DFT results

With r2SCAN+rVV10, we obtain for a surface Zn atom (bonded to 3 O, and to F of the adsorbate; 1.4 Å below the adsorbate-free surface's top heavy atom) beside intact adsorbed MoF6 on hydroxylated wurtzite ZnO(0001), with 5.6 bridging OH per nm² (coverage 0.92 per nm²) (remark: the slab has an unscreened polarization field; partly dissociated, with a bond stretched by over 18%; a bond of the surface opens) a minimum Zn–O bond length of 1.94 Å, a maximum Zn–O bond length of 1.97 Å and a d(Zn–F_ads) of 2.15 Å.